Relaxed structures from a DFT study of Si2H6 adsorbed on Si-terminated TaSi2(10-12) precovered with 7.9 CH3O per nm²

They can include metastable forms and reference structures, such as a clean host or a free molecule. Learned potentials proposed many of the starting structures, and made any amorphous part.

A slab (C12H42O12Si62Ta27), relaxed in rev-vdW-DF2 with the first 45 atoms held:
155
Lattice="14.3049 0 0 -4.6427 10.6756 0 0 0 27.5" pbc="T T F"
Si 10.787 1.638 6
Si 6.519 2.264 6.038
Si -0.298 5.197 6
Si 9.74 5.822 6.038
Si 2.923 8.755 6
Si -1.344 9.381 6.038
Si 13.721 0.529 6.488
Si 2.636 4.087 6.488
Si 5.857 7.646 6.488
Ta 8.317 0.564 6.88
Si 4.068 1.101 6.86
Ta 11.538 4.123 6.88
Si 7.289 4.66 6.86
Ta 0.454 7.681 6.88
Si 10.509 8.218 6.86
Ta 0.257 3.004 7.31
Ta 3.478 6.563 7.31
Ta 6.698 10.121 7.31
Ta 1.67 0.107 7.74
Ta 4.891 3.665 7.74
Ta 8.112 7.224 7.74
Si 9.069 3.049 7.759
Si -2.015 6.607 7.759
Si 1.205 10.166 7.759
Si 12.182 1.921 8.132
Si 1.098 5.48 8.132
Si 4.319 9.038 8.132
Si 6.761 2.045 8.581
Si 2.493 2.671 8.62
Si 9.981 5.604 8.581
Si 5.714 6.229 8.62
Si -1.103 9.162 8.581
Si 8.935 9.788 8.62
Si 9.695 0.936 9.069
Si -1.389 4.494 9.069
Si 1.831 8.053 9.069
Si 0.042 1.508 9.442
Si 3.263 5.067 9.442
Si 6.483 8.625 9.442
Ta 4.291 0.971 9.461
Ta 7.512 4.53 9.461
Ta 10.733 8.088 9.461
Ta 10.536 3.411 9.891
Ta -0.548 6.97 9.891
Ta 2.672 10.528 9.891
Si 5.038 3.434 10.305
Ta 0.861 4.054 10.314
Ta 4.06 7.635 10.294
Si -2.826 10.56 10.329
Ta 11.959 0.551 10.369
Si 8.292 7.043 10.356
Si 8.123 2.332 10.668
Si 11.385 5.854 10.724
Si 0.32 9.439 10.778
Si 2.719 2.435 11.204
Si 12.791 3.099 11.177
Si 5.921 6.045 11.227
Si 1.679 6.657 11.169
Si 9.209 9.576 11.174
Si 4.942 10.189 11.157
Si 5.665 1.395 11.649
Si -2.119 8.455 11.659
Si 8.875 4.956 11.768
Ta 0.296 1.353 12.01
Si 10.218 1.855 12.01
Ta 3.515 4.968 11.962
Si -0.771 5.52 12.125
Ta 6.701 8.515 12.055
Si 2.489 9.015 12.126
Ta 3.382 0.256 12.425
Ta 6.5 3.846 12.393
Ta 9.837 7.388 12.514
Ta 7.868 0.817 12.773
Si 1.213 4.212 12.837
Ta 11.118 4.305 12.912
Si 4.269 7.423 12.889
Ta 0.104 8.03 13.001
Si 12.269 1.784 13.151
Si 4.165 2.714 13.188
Si -3.572 9.813 13.28
Si 8.728 3.085 13.442
Si 7.378 6.428 13.356
Si 8.236 9.978 13.635
O 0.771 2.788 13.713
Si -2.303 6.752 13.691
Si 5.001 9.819 13.746
Si 2.058 6.37 13.767
O 6.465 5.224 14.25
O 8.786 6.63 14.385
Si 4.933 0.097 14.507
O 6.579 0.749 14.602
O 9.754 3.796 14.66
O 11.929 5.305 14.746
O -1.269 7.616 14.741
O 0.773 9.153 14.823
H 1.801 1.649 15.093
C 1.09 2.487 15.08
H -0.318 5.218 15.188
H 3.833 4.589 15.338
O 8.053 9.884 15.314
O 2.186 5.866 15.398
O 5.01 9.617 15.428
H 5.953 7.762 15.547
H 10.457 2.06 15.613
H 0.161 2.197 15.59
H 1.524 3.374 15.562
H -1.297 3.777 15.62
C 6.63 4.829 15.613
C -1.286 4.875 15.582
H 2.705 8.948 15.586
C 7.173 1.155 15.848
H 7.304 2.247 15.829
H 5.961 3.977 15.798
H 7.67 4.53 15.813
C 9.069 6.916 15.757
H 9.721 7.799 15.799
H 8.15 0.662 15.948
H 3.875 2.43 15.889
C 10.124 3.083 15.856
C 1.661 8.804 15.903
H -1.979 9.206 15.888
C 3.361 5.344 15.992
C -1.616 8.176 16.017
O 4.382 0.411 16.078
H -4.379 10.432 16.063
H 9.583 6.048 16.203
H 4.096 6.145 16.175
H 1.497 7.754 16.166
C 5.534 8.552 16.198
H 6.354 5.661 16.28
H 8.144 7.138 16.308
C 8.853 10.428 16.337
H 10.929 3.639 16.351
H 9.253 3.038 16.526
H -2.4 7.552 16.474
H 13.184 0.788 16.569
H -1.428 5.291 16.595
H 6.525 0.877 16.689
C 4.007 1.642 16.653
H -0.729 8.18 16.661
H 4.727 8.121 16.816
H 1.435 9.448 16.765
H 6.335 8.924 16.856
H 3.094 4.879 16.957
H 3.056 1.52 17.2
H 8.724 9.821 17.25
H 4.774 1.987 17.373
H 10.321 0.712 17.808
H 7.387 2.989 18.299
H 3.729 10.138 18.563
Si 9.355 0.524 18.93
Si 8.249 2.533 19.433
H 9.243 3.613 19.716
H 10.108 0.078 20.142
H 7.38 2.362 20.636

A slab (C12H42O12Si62Ta27), relaxed in rev-vdW-DF2 with the first 45 atoms held:
155
Lattice="14.3049 0 0 -4.6427 10.6756 0 0 0 27.5" pbc="T T F"
Si 10.787 1.638 6
Si 6.519 2.264 6.038
Si -0.298 5.197 6
Si 9.74 5.822 6.038
Si 2.923 8.755 6
Si -1.344 9.381 6.038
Si 13.721 0.529 6.488
Si 2.636 4.087 6.488
Si 5.857 7.646 6.488
Ta 8.317 0.564 6.88
Si 4.068 1.101 6.86
Ta 11.538 4.123 6.88
Si 7.289 4.66 6.86
Ta 0.454 7.681 6.88
Si 10.509 8.218 6.86
Ta 0.257 3.004 7.31
Ta 3.478 6.563 7.31
Ta 6.698 10.121 7.31
Ta 1.67 0.107 7.74
Ta 4.891 3.665 7.74
Ta 8.112 7.224 7.74
Si 9.069 3.049 7.759
Si -2.015 6.607 7.759
Si 1.205 10.166 7.759
Si 12.182 1.921 8.132
Si 1.098 5.48 8.132
Si 4.319 9.038 8.132
Si 6.761 2.045 8.581
Si 2.493 2.671 8.62
Si 9.981 5.604 8.581
Si 5.714 6.229 8.62
Si -1.103 9.162 8.581
Si 8.935 9.788 8.62
Si 9.695 0.936 9.069
Si -1.389 4.494 9.069
Si 1.831 8.053 9.069
Si 0.042 1.508 9.442
Si 3.263 5.067 9.442
Si 6.483 8.625 9.442
Ta 4.291 0.971 9.461
Ta 7.512 4.53 9.461
Ta 10.733 8.088 9.461
Ta 10.536 3.411 9.891
Ta -0.548 6.97 9.891
Ta 2.672 10.528 9.891
Si 5.038 3.434 10.305
Ta 0.861 4.054 10.314
Ta 4.06 7.635 10.294
Si -2.826 10.56 10.329
Ta 11.958 0.55 10.369
Si 8.292 7.044 10.356
Si 8.123 2.332 10.668
Si 11.385 5.854 10.723
Si 0.32 9.439 10.778
Si 2.72 2.435 11.204
Si 12.791 3.099 11.177
Si 5.921 6.045 11.226
Si 1.679 6.657 11.169
Si 9.209 9.576 11.174
Si 4.942 10.188 11.157
Si 5.665 1.395 11.649
Si -2.119 8.454 11.659
Si 8.875 4.956 11.767
Ta 0.296 1.352 12.01
Si 10.218 1.855 12.01
Ta 3.514 4.968 11.962
Si -0.771 5.52 12.125
Ta 6.701 8.515 12.056
Si 2.489 9.015 12.126
Ta 3.383 0.256 12.425
Ta 6.499 3.845 12.393
Ta 9.836 7.389 12.514
Ta 7.869 0.817 12.773
Si 1.213 4.211 12.838
Ta 11.118 4.305 12.911
Si 4.269 7.424 12.889
Ta 0.104 8.029 13.001
Si 12.269 1.782 13.149
Si 4.164 2.714 13.188
Si -3.569 9.813 13.281
Si 8.728 3.084 13.441
Si 7.378 6.426 13.356
Si 8.242 9.971 13.639
O 0.77 2.787 13.713
Si -2.304 6.752 13.691
Si 5.002 9.819 13.747
Si 2.058 6.37 13.767
O 6.463 5.223 14.25
O 8.786 6.625 14.384
Si 4.933 0.097 14.507
O 6.579 0.748 14.604
O 9.754 3.799 14.657
O 11.927 5.305 14.746
O -1.268 7.614 14.74
O 0.773 9.153 14.824
H 1.794 1.649 15.098
C 1.08 2.484 15.081
H -0.322 5.212 15.191
H 3.832 4.591 15.338
O 8.058 9.885 15.318
O 2.183 5.865 15.398
O 5.01 9.615 15.428
H 5.926 7.748 15.545
H 10.495 2.078 15.608
H 0.148 2.189 15.582
H 1.506 3.372 15.569
H -1.306 3.774 15.622
C 6.628 4.827 15.613
C -1.291 4.872 15.584
H 2.705 8.957 15.59
H 7.299 2.245 15.836
H 5.957 3.977 15.798
H 7.668 4.525 15.812
C 9.063 6.913 15.756
H 9.736 7.781 15.798
H 8.151 0.662 15.949
C 7.172 1.153 15.851
H 3.87 2.429 15.883
C 10.127 3.088 15.853
C 1.661 8.805 15.904
H -1.945 9.203 15.908
C 3.354 5.34 15.996
C -1.605 8.164 16.023
H -4.358 10.403 16.048
O 4.38 0.412 16.078
H 9.553 6.038 16.214
H 4.086 6.141 16.192
H 1.503 7.753 16.163
C 5.528 8.547 16.197
H 6.356 5.66 16.28
H 8.139 7.161 16.298
C 8.878 10.4 16.34
H 10.905 3.665 16.366
H 9.245 3.009 16.507
H -2.403 7.551 16.47
H 13.221 0.757 16.6
C 4.007 1.646 16.65
H -1.433 5.288 16.596
H 6.526 0.87 16.692
H -0.719 8.138 16.669
H 4.722 8.131 16.828
H 6.342 8.91 16.843
H 1.431 9.444 16.768
H 3.082 4.865 16.954
H 3.06 1.524 17.203
H 8.761 9.773 17.241
H 4.778 1.995 17.364
H 10.398 0.722 17.754
H 7.44 2.989 18.326
H 3.827 10.183 18.613
Si 9.474 0.57 18.915
Si 8.396 2.597 19.407
H 9.398 3.697 19.553
H 10.27 0.15 20.109
H 7.629 2.483 20.683

A slab (C12H42O12Si62Ta27), relaxed in rev-vdW-DF2 with the first 45 atoms held:
155
Lattice="14.3049 0 0 -4.6427 10.6756 0 0 0 27.5" pbc="T T F"
Si 10.787 1.638 6
Si 6.519 2.264 6.038
Si -0.298 5.197 6
Si 9.74 5.822 6.038
Si 2.923 8.755 6
Si -1.344 9.381 6.038
Si 13.721 0.529 6.488
Si 2.636 4.087 6.488
Si 5.857 7.646 6.488
Ta 8.317 0.564 6.88
Si 4.068 1.101 6.86
Ta 11.538 4.123 6.88
Si 7.289 4.66 6.86
Ta 0.454 7.681 6.88
Si 10.509 8.218 6.86
Ta 0.257 3.004 7.31
Ta 3.478 6.563 7.31
Ta 6.698 10.121 7.31
Ta 1.67 0.107 7.74
Ta 4.891 3.665 7.74
Ta 8.112 7.224 7.74
Si 9.069 3.049 7.759
Si -2.015 6.607 7.759
Si 1.205 10.166 7.759
Si 12.182 1.921 8.132
Si 1.098 5.48 8.132
Si 4.319 9.038 8.132
Si 6.761 2.045 8.581
Si 2.493 2.671 8.62
Si 9.981 5.604 8.581
Si 5.714 6.229 8.62
Si -1.103 9.162 8.581
Si 8.935 9.788 8.62
Si 9.695 0.936 9.069
Si -1.389 4.494 9.069
Si 1.831 8.053 9.069
Si 0.042 1.508 9.442
Si 3.263 5.067 9.442
Si 6.483 8.625 9.442
Ta 4.291 0.971 9.461
Ta 7.512 4.53 9.461
Ta 10.733 8.088 9.461
Ta 10.536 3.411 9.891
Ta -0.548 6.97 9.891
Ta 2.672 10.528 9.891
Ta 11.933 0.525 10.316
Si 5.064 3.432 10.331
Ta 0.857 4.062 10.311
Si 8.283 6.996 10.318
Ta 4.075 7.632 10.339
Si -2.848 10.557 10.309
Si 8.14 2.319 10.706
Si 11.381 5.87 10.713
Si 0.278 9.448 10.734
Si 2.709 2.446 11.129
Si 5.966 5.984 11.1
Si 4.937 10.177 11.136
Si 12.763 3.079 11.208
Si 1.735 6.684 11.291
Si 9.077 9.621 11.283
Si 5.663 1.365 11.652
Si 8.876 4.87 11.672
Si -2.2 8.505 11.752
Ta 0.308 1.4 11.98
Ta 3.524 4.949 12.007
Ta 6.692 8.469 12.017
Si 2.391 9.041 12.035
Si 10.249 1.874 12.096
Si -0.743 5.49 12.133
Ta 3.342 0.27 12.359
Ta 6.53 3.816 12.481
Ta 9.712 7.359 12.497
Ta 7.845 0.793 12.818
Si 1.113 4.246 12.878
Ta 11.091 4.401 12.873
Ta 0.08 8.02 12.904
Si 4.144 2.691 13.225
Si 7.382 6.201 13.238
Si 12.317 1.643 13.28
Si 4.973 6.71 13.332
Si -3.682 9.874 13.311
Si 4.725 9.493 13.382
Si -2.257 6.728 13.501
O 0.747 2.75 13.688
Si 8.748 3.101 13.688
H 9.521 8.549 13.899
Si 7.168 10.12 13.947
Si 2.475 5.716 14.175
Si 0.375 10.302 14.228
O 5.534 2.97 14.319
O 12.053 3.045 14.393
O 1.605 7.159 14.524
O 6.601 0.377 14.558
H 10.312 4.699 14.665
O -1.278 7.509 14.7
Si 9.761 6.182 14.827
H 2.123 1.822 14.914
O -3.243 10.043 14.926
C 1.137 2.298 14.996
O 4.571 6.82 15.007
H 2.8 8.75 15.134
H -0.697 4.16 15.219
H 0.41 1.54 15.314
O 8.691 3.06 15.397
H 5.106 4.686 15.439
C 12.736 3.566 15.533
O 7.502 9.649 15.521
C 5.464 3.657 15.576
O 2.518 4.885 15.611
C 2.104 8.021 15.574
H 1.174 3.144 15.687
H 10.858 6.712 15.722
H 6.373 7.615 15.697
H 10.158 1.617 15.757
O -0.18 10.181 15.827
H 8.183 0.261 15.877
C 7.118 0.533 15.898
H 6.479 3.669 15.99
H -0.112 6.312 15.956
C -0.926 7.048 16.016
C 5.324 7.497 16.009
H 1.255 8.531 16.034
H 9.757 8.82 16.002
H 3.551 1.357 16.137
H 12.045 4.225 16.079
C -3.664 9.461 16.14
H 7.009 1.578 16.207
H 13.055 2.748 16.197
H 4.907 8.504 16.194
C 9.648 2.458 16.254
H 4.781 3.117 16.251
H 2.637 7.438 16.332
H -1.805 6.591 16.49
H 12.389 0.75 16.603
H 10.399 3.192 16.581
H -0.61 7.925 16.595
H -2.847 8.867 16.578
H 1.935 10.544 16.583
C 3.962 0.502 16.697
C 7.364 10.395 16.716
H -3.93 10.269 16.849
Si 8.577 5.868 16.862
H 5.292 6.91 16.94
C 2.598 5.101 17
H 7.205 5.303 16.986
H 6.305 10.448 17.025
H 9.129 2.088 17.155
H 3.157 0.071 17.314
H 3.541 5.601 17.276
H 4.754 0.879 17.37
H 1.75 5.7 17.377
H 2.572 4.118 17.5
H 8.518 7.242 17.476
H 7.937 9.888 17.508
H 9.481 5.074 17.761

A slab (C12H42O12Si62Ta27), relaxed in rev-vdW-DF2 with the first 45 atoms held:
155
Lattice="14.3049 0 0 -4.6427 10.6756 0 0 0 27.5" pbc="T T F"
Si 10.787 1.638 6
Si 6.519 2.264 6.038
Si -0.298 5.197 6
Si 9.74 5.822 6.038
Si 2.923 8.755 6
Si -1.344 9.381 6.038
Si 13.721 0.529 6.488
Si 2.636 4.087 6.488
Si 5.857 7.646 6.488
Ta 8.317 0.564 6.88
Si 4.068 1.101 6.86
Ta 11.538 4.123 6.88
Si 7.289 4.66 6.86
Ta 0.454 7.681 6.88
Si 10.509 8.218 6.86
Ta 0.257 3.004 7.31
Ta 3.478 6.563 7.31
Ta 6.698 10.121 7.31
Ta 1.67 0.107 7.74
Ta 4.891 3.665 7.74
Ta 8.112 7.224 7.74
Si 9.069 3.049 7.759
Si -2.015 6.607 7.759
Si 1.205 10.166 7.759
Si 12.182 1.921 8.132
Si 1.098 5.48 8.132
Si 4.319 9.038 8.132
Si 6.761 2.045 8.581
Si 2.493 2.671 8.62
Si 9.981 5.604 8.581
Si 5.714 6.229 8.62
Si -1.103 9.162 8.581
Si 8.935 9.788 8.62
Si 9.695 0.936 9.069
Si -1.389 4.494 9.069
Si 1.831 8.053 9.069
Si 0.042 1.508 9.442
Si 3.263 5.067 9.442
Si 6.483 8.625 9.442
Ta 4.291 0.971 9.461
Ta 7.512 4.53 9.461
Ta 10.733 8.088 9.461
Ta 10.536 3.411 9.891
Ta -0.548 6.97 9.891
Ta 2.672 10.528 9.891
Si 5.036 3.435 10.299
Ta 0.866 4.067 10.339
Ta 4.058 7.632 10.284
Si -2.825 10.56 10.326
Ta 11.96 0.552 10.368
Si 8.294 7.045 10.36
Si 8.125 2.327 10.662
Si 11.385 5.858 10.725
Si 0.325 9.437 10.785
Si 2.719 2.441 11.203
Si 12.793 3.106 11.183
Si 5.924 6.041 11.221
Si 1.671 6.66 11.202
Si 9.21 9.58 11.174
Si 4.946 10.187 11.157
Si 5.665 1.395 11.644
Si -2.114 8.455 11.663
Si 8.874 4.957 11.761
Ta 0.3 1.364 12.005
Si 10.225 1.848 12.006
Ta 3.528 4.972 11.957
Si -0.772 5.52 12.121
Ta 6.703 8.508 12.059
Si 2.499 9.009 12.132
Ta 3.382 0.257 12.417
Ta 6.505 3.836 12.378
Ta 9.839 7.399 12.529
Ta 7.867 0.816 12.771
Si 1.228 4.277 12.913
Ta 11.11 4.307 12.908
Si 4.302 7.403 12.855
Ta 0.116 8.03 13.014
Si 12.274 1.763 13.147
Si 4.157 2.725 13.182
Si -3.571 9.823 13.274
Si 8.739 3.077 13.42
Si 7.367 6.403 13.364
O 0.796 2.776 13.692
Si -2.295 6.757 13.685
Si 4.982 9.81 13.749
Si 8.254 9.928 13.672
Si 2.14 6.394 13.84
O 6.653 5.093 14.272
O 8.752 6.715 14.391
Si 4.919 0.15 14.499
O 6.576 0.772 14.602
O 9.724 3.827 14.636
O 11.915 5.298 14.736
O -1.267 7.602 14.763
O 0.738 9.199 14.821
H 1.692 1.554 15.091
C 1.017 2.421 15.06
H -0.345 5.077 15.104
H 4.824 5.382 15.248
O 8.065 9.84 15.349
O 2.845 6.078 15.374
O 4.97 9.559 15.421
H 0.048 2.158 15.509
C 5.851 5.061 15.466
H 6.279 7.94 15.542
H 1.466 3.268 15.595
C -1.315 4.859 15.576
H 2.64 8.894 15.631
H 10.492 2.205 15.72
H -1.41 3.773 15.724
C 7.145 1.246 15.831
H 7.201 2.348 15.793
H 5.847 4.023 15.831
C 9.017 6.545 15.78
H -1.949 9.298 15.774
H 8.156 0.824 15.928
H 3.825 2.496 15.854
C 10.053 3.203 15.888
H 10.095 6.388 15.917
C 1.581 8.836 15.925
C -1.678 8.253 15.977
O 4.369 0.486 16.067
C 5.498 8.45 16.131
H -4.325 10.281 16.067
H 6.296 5.716 16.23
H 8.486 5.659 16.158
H 1.328 7.815 16.221
H 8.689 7.446 16.324
H 10.764 3.849 16.416
H -2.545 7.718 16.393
H 4.691 7.732 16.358
C 8.916 10.303 16.373
H 9.136 3.112 16.488
H -1.377 5.381 16.547
C 3.98 1.72 16.629
H 1.196 5.58 16.581
C 2.301 5.613 16.586
H 13.293 0.661 16.665
H 6.527 0.939 16.685
H -0.849 8.224 16.696
H 2.675 4.596 16.808
H 1.379 9.515 16.765
H 5.952 8.808 17.07
H 3.039 1.586 17.189
H 4.75 2.087 17.333
H 8.791 9.658 17.26
H 2.619 6.274 17.413
H 10.352 0.674 17.689
H 7.436 2.957 18.365
H 3.78 10.125 18.534
Si 9.442 0.492 18.857
Si 8.391 2.512 19.427
H 9.408 3.593 19.611
H 10.246 0.027 20.028
H 7.626 2.362 20.701

A slab (C12H42O12Si62Ta27), relaxed in rev-vdW-DF2 with the first 45 atoms held:
155
Lattice="14.3049 0 0 -4.6427 10.6756 0 0 0 27.5" pbc="T T F"
Si 10.787 1.638 6
Si 6.519 2.264 6.038
Si -0.298 5.197 6
Si 9.74 5.822 6.038
Si 2.923 8.755 6
Si -1.344 9.381 6.038
Si 13.721 0.529 6.488
Si 2.636 4.087 6.488
Si 5.857 7.646 6.488
Ta 8.317 0.564 6.88
Si 4.068 1.101 6.86
Ta 11.538 4.123 6.88
Si 7.289 4.66 6.86
Ta 0.454 7.681 6.88
Si 10.509 8.218 6.86
Ta 0.257 3.004 7.31
Ta 3.478 6.563 7.31
Ta 6.698 10.121 7.31
Ta 1.67 0.107 7.74
Ta 4.891 3.665 7.74
Ta 8.112 7.224 7.74
Si 9.069 3.049 7.759
Si -2.015 6.607 7.759
Si 1.205 10.166 7.759
Si 12.182 1.921 8.132
Si 1.098 5.48 8.132
Si 4.319 9.038 8.132
Si 6.761 2.045 8.581
Si 2.493 2.671 8.62
Si 9.981 5.604 8.581
Si 5.714 6.229 8.62
Si -1.103 9.162 8.581
Si 8.935 9.788 8.62
Si 9.695 0.936 9.069
Si -1.389 4.494 9.069
Si 1.831 8.053 9.069
Si 0.042 1.508 9.442
Si 3.263 5.067 9.442
Si 6.483 8.625 9.442
Ta 4.291 0.971 9.461
Ta 7.512 4.53 9.461
Ta 10.733 8.088 9.461
Ta 10.536 3.411 9.891
Ta -0.548 6.97 9.891
Ta 2.672 10.528 9.891
Ta 11.933 0.526 10.316
Si 5.063 3.432 10.33
Ta 0.856 4.062 10.311
Si 8.283 6.996 10.317
Ta 4.075 7.632 10.34
Si -2.848 10.557 10.309
Si 8.14 2.319 10.706
Si 11.381 5.87 10.713
Si 0.278 9.448 10.734
Si 2.709 2.447 11.129
Si 5.967 5.984 11.099
Si 4.937 10.177 11.136
Si 12.763 3.08 11.208
Si 1.735 6.684 11.291
Si 9.077 9.622 11.283
Si 5.663 1.366 11.652
Si 8.876 4.871 11.672
Si -2.2 8.506 11.752
Ta 0.308 1.401 11.98
Ta 3.523 4.949 12.007
Ta 6.692 8.47 12.017
Si 2.39 9.041 12.036
Si 10.249 1.874 12.095
Si -0.743 5.491 12.134
Ta 3.342 0.271 12.359
Ta 6.53 3.817 12.48
Ta 9.711 7.36 12.496
Ta 7.845 0.794 12.818
Si 1.114 4.247 12.878
Ta 11.091 4.401 12.874
Ta 0.079 8.02 12.904
Si 4.145 2.693 13.226
Si 7.382 6.202 13.239
Si 12.317 1.643 13.28
Si 4.972 6.716 13.325
Si -3.681 9.875 13.31
Si 4.727 9.497 13.382
Si -2.258 6.729 13.501
O 0.748 2.751 13.688
Si 8.749 3.102 13.687
H 9.521 8.55 13.899
Si 7.169 10.12 13.947
Si 2.481 5.716 14.176
Si 0.375 10.3 14.226
O 5.535 2.974 14.32
O 12.052 3.046 14.394
O 1.604 7.153 14.53
O 6.6 0.379 14.557
H 10.31 4.702 14.666
O -1.282 7.511 14.7
Si 9.758 6.185 14.826
H 2.125 1.825 14.915
O -3.241 10.043 14.924
C 1.138 2.299 14.996
O 4.566 6.827 14.999
H 2.795 8.751 15.131
H -0.696 4.161 15.216
H 0.411 1.541 15.313
O 8.691 3.061 15.396
H 5.11 4.694 15.435
C 12.737 3.568 15.532
O 7.502 9.649 15.521
C 5.473 3.668 15.574
O 2.541 4.878 15.608
C 2.103 8.02 15.576
H 1.173 3.146 15.687
H 10.856 6.718 15.72
H 6.369 7.605 15.704
H 10.157 1.619 15.764
O -0.184 10.184 15.825
H 8.18 0.269 15.878
C 7.114 0.536 15.898
H 6.491 3.685 15.979
H -0.118 6.318 15.96
C -0.932 7.055 16.017
C 5.317 7.497 16.007
H 1.254 8.529 16.036
H 9.759 8.823 16.002
H 3.589 1.384 16.117
H 12.047 4.228 16.079
C -3.665 9.467 16.14
H 7.001 1.581 16.206
H 13.056 2.751 16.197
H 4.908 8.507 16.188
C 9.647 2.463 16.256
H 4.798 3.131 16.257
H 2.641 7.442 16.335
H -1.812 6.6 16.491
H 12.361 0.758 16.596
H 10.398 3.198 16.58
H -0.616 7.934 16.594
H -2.847 8.878 16.583
H 1.934 10.546 16.582
C 3.961 0.516 16.686
C 7.359 10.396 16.716
H -3.935 10.277 16.843
Si 8.581 5.875 16.866
H 5.271 6.91 16.937
C 2.565 5.102 16.998
H 7.208 5.31 16.996
H 6.301 10.429 17.032
H 9.127 2.098 17.158
H 3.13 0.106 17.279
H 3.494 5.608 17.308
H 1.7 5.698 17.341
H 4.746 0.869 17.381
H 2.526 4.121 17.502
H 8.525 7.249 17.478
H 7.947 9.903 17.505
H 9.487 5.081 17.764

A slab (C12H42O12Si62Ta27), relaxed in rev-vdW-DF2 with the first 45 atoms held:
155
Lattice="14.3049 0 0 -4.6427 10.6756 0 0 0 27.5" pbc="T T F"
Si 10.787 1.638 6
Si 6.519 2.264 6.038
Si -0.298 5.197 6
Si 9.74 5.822 6.038
Si 2.923 8.755 6
Si -1.344 9.381 6.038
Si 13.721 0.529 6.488
Si 2.636 4.087 6.488
Si 5.857 7.646 6.488
Ta 8.317 0.564 6.88
Si 4.068 1.101 6.86
Ta 11.538 4.123 6.88
Si 7.289 4.66 6.86
Ta 0.454 7.681 6.88
Si 10.509 8.218 6.86
Ta 0.257 3.004 7.31
Ta 3.478 6.563 7.31
Ta 6.698 10.121 7.31
Ta 1.67 0.107 7.74
Ta 4.891 3.665 7.74
Ta 8.112 7.224 7.74
Si 9.069 3.049 7.759
Si -2.015 6.607 7.759
Si 1.205 10.166 7.759
Si 12.182 1.921 8.132
Si 1.098 5.48 8.132
Si 4.319 9.038 8.132
Si 6.761 2.045 8.581
Si 2.493 2.671 8.62
Si 9.982 5.604 8.581
Si 5.714 6.229 8.62
Si -1.103 9.162 8.581
Si 8.935 9.788 8.62
Si 9.695 0.936 9.069
Si -1.389 4.494 9.069
Si 1.831 8.053 9.069
Si 0.042 1.508 9.442
Si 3.263 5.067 9.442
Si 6.483 8.625 9.442
Ta 4.291 0.971 9.461
Ta 7.512 4.53 9.461
Ta 10.733 8.088 9.461
Ta 10.536 3.411 9.891
Ta -0.548 6.97 9.891
Ta 2.672 10.528 9.891
Si 5.036 3.441 10.315
Ta 0.854 4.051 10.296
Si 8.297 7.048 10.346
Ta 4.06 7.631 10.32
Si -2.831 10.555 10.34
Ta 11.946 0.556 10.358
Si 8.121 2.328 10.67
Si 11.382 5.872 10.736
Si 0.33 9.43 10.776
Si 9.181 9.572 11.119
Si 4.9 10.093 11.094
Si 2.701 2.447 11.204
Si 12.777 3.083 11.209
Si 5.931 6.045 11.201
Si 1.688 6.673 11.167
Si 5.687 1.41 11.65
Si -2.165 8.488 11.655
Si 8.879 4.976 11.768
Si 10.205 2.011 12.002
Ta 3.498 5.008 11.997
Ta 6.756 8.513 12
Ta 0.258 1.296 12.055
Si -0.761 5.514 12.114
Si 2.513 9.008 12.151
Ta 3.404 0.271 12.366
Ta 6.505 3.851 12.398
Ta 9.834 7.411 12.53
Ta 7.881 0.832 12.818
Si 1.174 4.176 12.807
Ta 11.156 4.396 12.936
Ta 0.067 8.001 12.937
Si 4.443 7.52 13.098
Si 4.152 2.719 13.182
Si 12.201 1.797 13.29
Si 5.703 10.565 13.317
Si 7.35 6.433 13.351
Si 8.704 3.144 13.497
Si -3.38 9.8 13.579
Si 8.436 9.876 13.553
O 0.732 2.764 13.694
Si -2.215 6.941 13.735
Si 1.974 6.32 13.777
O 6.423 5.215 14.211
O 8.749 6.596 14.382
Si 4.85 -0.001 14.508
O 6.585 0.497 14.586
O 9.702 3.921 14.684
O -2.353 5.409 14.737
O 4.254 7.614 14.795
O 0.402 9.003 14.897
C 0.912 2.53 15.103
H 1.608 1.694 15.232
O 8.14 9.739 15.225
O -3.118 10.091 15.242
H -0.335 5.223 15.279
O 1.959 5.838 15.41
H 6.063 8.488 15.398
H -0.066 2.26 15.525
H 3.631 4.602 15.47
H 1.285 3.445 15.578
C 6.406 4.818 15.58
H 5.614 4.065 15.696
C -1.341 5.017 15.674
C 5.009 8.383 15.714
H 8.231 0.701 15.814
H 3.76 2.411 15.789
H 10.661 2.435 15.807
C 9.005 6.783 15.777
H 4.584 9.397 15.823
C 7.148 0.89 15.854
C 10.035 3.331 15.949
H -1.448 3.941 15.874
H 7.368 4.364 15.866
H 10.094 6.82 15.905
H 6.974 1.966 16.015
H -2.309 8.307 15.971
O 4.394 0.445 16.064
H 12.356 0.916 16.072
C 3.016 5.237 16.131
H 8.556 7.728 16.117
H 1.989 8.382 16.1
C 0.894 8.484 16.149
H 6.192 5.688 16.22
H 0.456 7.491 16.301
C -2.823 9.227 16.318
C 8.27 10.659 16.289
H 8.61 5.936 16.353
H 13.968 0.237 16.477
H 9.108 3.05 16.474
H 10.575 4.08 16.543
C 3.992 1.685 16.589
H -1.482 5.589 16.608
H 3.663 6.006 16.582
H 6.693 0.317 16.674
H 4.97 7.884 16.7
H 2.591 4.613 16.938
H -3.743 8.934 16.853
H 0.593 9.167 16.954
H -2.146 9.751 17.012
H 3.088 1.546 17.208
H 4.789 2.112 17.228
H 7.839 10.2 17.195
H 10.007 0.521 17.67
H 7.218 2.867 18.388
H 3.581 10.055 18.859
Si 9.253 0.458 18.957
Si 8.241 2.524 19.423
H 9.268 3.609 19.438
H 10.209 0.113 20.052
H 7.567 2.485 20.755
